Simulation summary

| Formula | Symmetry | System | Functional | N(E) within ~0.4 eV of E_F [states/eV per atom] |
|---|---|---|---|---|
| Pd14SnSb | P4/mmm, no. 123 | Sn_{Pd} (q = 0) defect (site 4 of 5), cell size N_atoms = 32 | r2SCAN | 0.758 |